Simulation summary

compound; system; functional; remark; result
isolated system of one neutral potassium atom and one neutral niobium atom; lowest-energy electronic solution found, vs. two non-interacting atoms; scalar-relativistic ωB97M-V; not checked against measurements; "interatomic potential energy U(r) at r = 1.2 Å 57.61 eV; interatomic potential energy U(r) at r = 1.3 Å 38.97 eV; interatomic potential energy U(r) at r = 1.4 Å 26.44 eV; interatomic potential energy U(r) at r = 1.5 Å 17.86 eV; interatomic potential energy U(r) at r = 1.6 Å 11.95 eV; interatomic potential energy U(r) at r = 1.8 Å 5.218 eV"
isolated Re⁰–Re⁰ atom pair; lowest-energy electronic solution found, vs. two non-interacting atoms; scalar-relativistic PBE0; "not checked against measurements; lacks spin-orbit coupling, which matters here"; "interatomic potential energy U(r) at r = 1.1 Å 165.0 eV; interatomic potential energy U(r) at r = 1.2 Å 98.35 eV; interatomic potential energy U(r) at r = 1.3 Å 57.57 eV; interatomic potential energy U(r) at r = 1.4 Å 32.37 eV; interatomic potential energy U(r) at r = 1.5 Å 17.09 eV; interatomic potential energy U(r) at r = 1.6 Å 8.017 eV"
isolated system of one neutral gallium atom and one neutral germanium atom; lowest-energy electronic solution found, vs. two non-interacting atoms; scalar-relativistic MP2; not checked against measurements; interatomic potential energy U(r) at r = 2.2 Å -2.092 eV
an isolated pair of neutral Be and Tc atoms; lowest electronic state found, relative to the separate atoms; scalar-relativistic CCSD(T); "not checked against measurements; less sure, as one determinant describes the pair poorly"; interatomic potential energy U(r) at r = 2 Å -0.213 eV
isolated system of one neutral gallium atom and one neutral cadmium atom; lowest-energy electronic solution found, vs. two non-interacting atoms; scalar-relativistic PBE0; not checked against measurements; "interatomic potential energy U(r) at r = 0.3 Å 9211.6 eV; interatomic potential energy U(r) at r = 0.35 Å 6162.7 eV; interatomic potential energy U(r) at r = 0.4 Å 4314.3 eV; interatomic potential energy U(r) at r = 0.45 Å 3103.5 eV; interatomic potential energy U(r) at r = 0.5 Å 2209.4 eV; interatomic potential energy U(r) at r = 0.6 Å 1181.4 eV"
isolated system of one neutral nitrogen atom and one neutral cadmium atom; lowest-energy electronic solution found, vs. two non-interacting atoms; scalar-relativistic ωB97M-V; not checked against measurements; "interatomic potential energy U(r) at r = 1 Å 51.20 eV; interatomic potential energy U(r) at r = 1.1 Å 32.68 eV; interatomic potential energy U(r) at r = 1.2 Å 20.89 eV; interatomic potential energy U(r) at r = 1.3 Å 13.28 eV; interatomic potential energy U(r) at r = 1.4 Å 8.366 eV; interatomic potential energy U(r) at r = 1.5 Å 5.208 eV"
an isolated pair of neutral H and Mg atoms; lowest electronic state found, relative to the separate atoms; scalar-relativistic LDA; not checked against measurements; "interatomic potential energy U(r) at r = 0.6 Å 28.49 eV; interatomic potential energy U(r) at r = 0.7 Å 19.08 eV; interatomic potential energy U(r) at r = 0.8 Å 12.53 eV; interatomic potential energy U(r) at r = 0.9 Å 7.886 eV; interatomic potential energy U(r) at r = 1 Å 4.614 eV; interatomic potential energy U(r) at r = 1.1 Å 2.347 eV"
an isolated pair of neutral Nb and Hf atoms; lowest electronic state found, relative to the separate atoms; scalar-relativistic CCSD(T); "not checked against measurements; lacks spin-orbit coupling, which matters here; less sure, as one determinant describes the pair poorly"; interatomic potential energy U(r) at r = 1.8 Å 0.073 eV
an isolated pair of neutral C and Ar atoms; lowest electronic state found, relative to the separate atoms; scalar-relativistic r2SCAN; not checked against measurements; "interatomic potential energy U(r) at r = 0.1 Å 8154.5 eV; interatomic potential energy U(r) at r = 0.125 Å 5741.7 eV; interatomic potential energy U(r) at r = 0.15 Å 4259.0 eV; interatomic potential energy U(r) at r = 0.2 Å 2573.6 eV; interatomic potential energy U(r) at r = 0.25 Å 1655.9 eV; interatomic potential energy U(r) at r = 0.3 Å 1106.6 eV"
isolated system of one neutral potassium atom and one neutral nickel atom; lowest-energy electronic solution found, vs. two non-interacting atoms; scalar-relativistic Hartree-Fock; not checked against measurements; "interatomic potential energy U(r) at r = 0.5 Å 1018.1 eV; interatomic potential energy U(r) at r = 0.6 Å 543.9 eV; interatomic potential energy U(r) at r = 0.7 Å 298.2 eV; interatomic potential energy U(r) at r = 0.8 Å 174.0 eV; interatomic potential energy U(r) at r = 0.9 Å 107.7 eV; interatomic potential energy U(r) at r = 1 Å 69.78 eV"
isolated system of one neutral boron atom and one neutral chromium atom; lowest-energy electronic solution found, vs. two non-interacting atoms; scalar-relativistic MP2; not checked against measurements; "interatomic potential energy U(r) at r = 0.35 Å 742.1 eV; interatomic potential energy U(r) at r = 0.4 Å 531.2 eV; interatomic potential energy U(r) at r = 0.45 Å 392.7 eV; interatomic potential energy U(r) at r = 0.5 Å 295.5 eV; interatomic potential energy U(r) at r = 0.6 Å 167.4 eV; interatomic potential energy U(r) at r = 0.7 Å 93.45 eV"
isolated system of one neutral carbon atom and one neutral hafnium atom; lowest-energy electronic solution found, vs. two non-interacting atoms; scalar-relativistic CCSD(T); "not checked against measurements; lacks spin-orbit coupling, which matters here"; "interatomic potential energy U(r) at r = 0.8 Å 120.3 eV; interatomic potential energy U(r) at r = 0.9 Å 69.23 eV; interatomic potential energy U(r) at r = 1 Å 39.61 eV; interatomic potential energy U(r) at r = 1.2 Å 11.45 eV; interatomic potential energy U(r) at r = 1.3 Å 4.944 eV; interatomic potential energy U(r) at r = 1.4 Å 0.812 eV"
isolated system of one neutral argon atom and one neutral tantalum atom; lowest-energy electronic solution found, vs. two non-interacting atoms; scalar-relativistic PBE0; "not checked against measurements; lacks spin-orbit coupling, which matters here"; "interatomic potential energy U(r) at r = 2.8 Å 0.228 eV; interatomic potential energy U(r) at r = 3 Å 0.143 eV; interatomic potential energy U(r) at r = 3.25 Å 0.075 eV; interatomic potential energy U(r) at r = 3.5 Å 0.034 eV"
an isolated pair of neutral Se and Zr atoms; lowest electronic state found, relative to the separate atoms; scalar-relativistic CCSD(T); not checked against measurements; "interatomic potential energy U(r) at r = 1.6 Å 10.54 eV; interatomic potential energy U(r) at r = 1.8 Å 0.753 eV; interatomic potential energy U(r) at r = 2 Å -3.438 eV; interatomic potential energy U(r) at r = 2.2 Å -4.753 eV"
isolated system of one neutral chlorine atom and one neutral nickel atom; lowest-energy electronic solution found, vs. two non-interacting atoms; scalar-relativistic PBE0; not checked against measurements; interatomic potential energy U(r) at r = 1.8 Å -3.091 eV
an isolated pair of neutral Ge and W atoms; lowest electronic state found, relative to the separate atoms; scalar-relativistic ωB97M-V; "not checked against measurements; lacks spin-orbit coupling, which matters here"; "interatomic potential energy U(r) at r = 1 Å 178.1 eV; interatomic potential energy U(r) at r = 1.1 Å 112.8 eV; interatomic potential energy U(r) at r = 1.2 Å 71.95 eV; interatomic potential energy U(r) at r = 1.3 Å 45.85 eV; interatomic potential energy U(r) at r = 1.4 Å 28.90 eV; interatomic potential energy U(r) at r = 1.5 Å 17.66 eV"
an isolated pair of neutral Lu and Bi atoms; lowest electronic state found, relative to the separate atoms; scalar-relativistic r2SCAN; not checked against measurements; "interatomic potential energy U(r) at r = 0.45 Å 7796.4 eV; interatomic potential energy U(r) at r = 0.5 Å 5452.1 eV; interatomic potential energy U(r) at r = 0.6 Å 2795.8 eV; interatomic potential energy U(r) at r = 0.7 Å 1550.6 eV; interatomic potential energy U(r) at r = 0.8 Å 900.2 eV; interatomic potential energy U(r) at r = 0.9 Å 542.8 eV"
isolated system of one neutral potassium atom and one neutral arsenic atom; lowest-energy electronic solution found, vs. two non-interacting atoms; scalar-relativistic r2SCAN; not checked against measurements; "interatomic potential energy U(r) at r = 1.1 Å 74.11 eV; interatomic potential energy U(r) at r = 1.2 Å 48.88 eV; interatomic potential energy U(r) at r = 1.3 Å 32.35 eV; interatomic potential energy U(r) at r = 1.4 Å 21.57 eV; interatomic potential energy U(r) at r = 1.5 Å 14.54 eV; interatomic potential energy U(r) at r = 1.6 Å 9.913 eV"
an isolated pair of neutral La and Lu atoms; lowest electronic state found, relative to the separate atoms; scalar-relativistic LDA; not checked against measurements; "interatomic potential energy U(r) at r = 0.4 Å 8472.6 eV; interatomic potential energy U(r) at r = 0.45 Å 5824.1 eV; interatomic potential energy U(r) at r = 0.5 Å 4139.0 eV; interatomic potential energy U(r) at r = 0.6 Å 2239.2 eV; interatomic potential energy U(r) at r = 0.7 Å 1264.8 eV; interatomic potential energy U(r) at r = 0.8 Å 743.9 eV"
isolated system of one neutral potassium atom and one neutral zirconium atom; lowest-energy electronic solution found, vs. two non-interacting atoms; scalar-relativistic Hartree-Fock; not checked against measurements; "interatomic potential energy U(r) at r = 1.2 Å 66.48 eV; interatomic potential energy U(r) at r = 1.3 Å 47.24 eV; interatomic potential energy U(r) at r = 1.4 Å 33.84 eV; interatomic potential energy U(r) at r = 1.5 Å 24.31 eV; interatomic potential energy U(r) at r = 1.6 Å 17.48 eV; interatomic potential energy U(r) at r = 1.8 Å 9.114 eV"
isolated system of one neutral fluorine atom and one neutral tungsten atom; lowest-energy electronic solution found, vs. two non-interacting atoms; scalar-relativistic LDA; "not checked against measurements; lacks spin-orbit coupling, which matters here"; "interatomic potential energy U(r) at r = 0.8 Å 160.5 eV; interatomic potential energy U(r) at r = 0.9 Å 92.33 eV; interatomic potential energy U(r) at r = 1 Å 52.44 eV; interatomic potential energy U(r) at r = 1.1 Å 28.42 eV; interatomic potential energy U(r) at r = 1.2 Å 13.69 eV; interatomic potential energy U(r) at r = 1.3 Å 4.749 eV"
isolated system of one neutral helium atom and one neutral niobium atom; lowest-energy electronic solution found, vs. two non-interacting atoms; scalar-relativistic r2SCAN; not checked against measurements; "interatomic potential energy U(r) at r = 1.3 Å 4.986 eV; interatomic potential energy U(r) at r = 1.4 Å 3.007 eV; interatomic potential energy U(r) at r = 1.5 Å 1.769 eV; interatomic potential energy U(r) at r = 1.6 Å 1.013 eV; interatomic potential energy U(r) at r = 1.8 Å 0.312 eV; interatomic potential energy U(r) at r = 2 Å 0.104 eV"
an isolated pair of neutral Co and Pb atoms; lowest electronic state found, relative to the separate atoms; scalar-relativistic CCSD(T); not checked against measurements; "interatomic potential energy U(r) at r = 0.8 Å 482.9 eV; interatomic potential energy U(r) at r = 0.9 Å 299.3 eV"
isolated system of one neutral chlorine atom and one neutral potassium atom; lowest-energy electronic solution found, vs. two non-interacting atoms; scalar-relativistic ωB97M-V; not checked against measurements; "interatomic potential energy U(r) at r = 1 Å 87.50 eV; interatomic potential energy U(r) at r = 1.1 Å 57.36 eV; interatomic potential energy U(r) at r = 1.2 Å 39.19 eV; interatomic potential energy U(r) at r = 1.3 Å 28.43 eV; interatomic potential energy U(r) at r = 1.4 Å 20.39 eV; interatomic potential energy U(r) at r = 1.5 Å 13.92 eV"
isolated system of one neutral xenon atom and one neutral lutetium atom; lowest-energy electronic solution found, vs. two non-interacting atoms; scalar-relativistic PBE0; not checked against measurements; "interatomic potential energy U(r) at r = 2.6 Å 1.236 eV; interatomic potential energy U(r) at r = 2.8 Å 0.660 eV; interatomic potential energy U(r) at r = 3 Å 0.357 eV; interatomic potential energy U(r) at r = 3.25 Å 0.165 eV; interatomic potential energy U(r) at r = 3.5 Å 0.070 eV; interatomic potential energy U(r) at r = 3.75 Å 0.023 eV"
isolated system of one neutral neon atom and one neutral platinum atom; lowest-energy electronic solution found, vs. two non-interacting atoms; scalar-relativistic LDA; "not checked against measurements; lacks spin-orbit coupling, which matters here"; "interatomic potential energy U(r) at r = 1.5 Å 6.227 eV; interatomic potential energy U(r) at r = 1.6 Å 3.587 eV; interatomic potential energy U(r) at r = 1.8 Å 1.216 eV; interatomic potential energy U(r) at r = 2 Å 0.499 eV; interatomic potential energy U(r) at r = 2.2 Å 0.190 eV; interatomic potential energy U(r) at r = 2.4 Å 0.014 eV"
isolated system of one neutral technetium atom and one neutral palladium atom; lowest-energy electronic solution found, vs. two non-interacting atoms; scalar-relativistic MP2; "not checked against measurements; far from CCSD(T), as second order isn't enough"; interatomic potential energy U(r) at r = 1.6 Å 8.612 eV
isolated system of one neutral palladium atom and one neutral osmium atom; lowest-energy electronic solution found, vs. two non-interacting atoms; scalar-relativistic r2SCAN; "not checked against measurements; lacks spin-orbit coupling, which matters here"; "interatomic potential energy U(r) at r = 1.1 Å 150.3 eV; interatomic potential energy U(r) at r = 1.2 Å 92.10 eV; interatomic potential energy U(r) at r = 1.3 Å 56.34 eV; interatomic potential energy U(r) at r = 1.4 Å 34.34 eV; interatomic potential energy U(r) at r = 1.5 Å 20.45 eV; interatomic potential energy U(r) at r = 1.6 Å 11.79 eV"
isolated B⁰–B⁰ atom pair; lowest-energy electronic solution found, vs. two non-interacting atoms; scalar-relativistic r2SCAN; not checked against measurements; "interatomic potential energy U(r) at r = 0.25 Å 443.7 eV; interatomic potential energy U(r) at r = 0.3 Å 296.9 eV; interatomic potential energy U(r) at r = 0.35 Å 205.9 eV; interatomic potential energy U(r) at r = 0.4 Å 147.7 eV; interatomic potential energy U(r) at r = 0.45 Å 109.4 eV; interatomic potential energy U(r) at r = 0.5 Å 83.42 eV"
an isolated pair of neutral Ga and Rh atoms; lowest electronic state found, relative to the separate atoms; scalar-relativistic ωB97M-V; not checked against measurements; "interatomic potential energy U(r) at r = 0.3 Å 8752.3 eV; interatomic potential energy U(r) at r = 0.35 Å 5863.7 eV; interatomic potential energy U(r) at r = 0.4 Å 4069.3 eV; interatomic potential energy U(r) at r = 0.45 Å 2935.7 eV; interatomic potential energy U(r) at r = 0.5 Å 2124.2 eV; interatomic potential energy U(r) at r = 0.6 Å 1109.2 eV"
an isolated pair of neutral Cl and Ar atoms; lowest electronic state found, relative to the separate atoms; scalar-relativistic PBE0; not checked against measurements; "interatomic potential energy U(r) at r = 1 Å 85.93 eV; interatomic potential energy U(r) at r = 1.1 Å 55.44 eV; interatomic potential energy U(r) at r = 1.2 Å 36.58 eV; interatomic potential energy U(r) at r = 1.3 Å 24.97 eV; interatomic potential energy U(r) at r = 1.4 Å 17.84 eV; interatomic potential energy U(r) at r = 1.5 Å 12.79 eV"
isolated system of one neutral cobalt atom and one neutral thallium atom; lowest-energy electronic solution found, vs. two non-interacting atoms; scalar-relativistic CCSD(T); "not checked against measurements; lacks spin-orbit coupling, which matters here"; "interatomic potential energy U(r) at r = 1 Å 184.7 eV; interatomic potential energy U(r) at r = 1.1 Å 119.9 eV; interatomic potential energy U(r) at r = 1.2 Å 78.55 eV; interatomic potential energy U(r) at r = 1.6 Å 13.86 eV; interatomic potential energy U(r) at r = 1.8 Å 4.971 eV; interatomic potential energy U(r) at r = 2 Å 1.204 eV"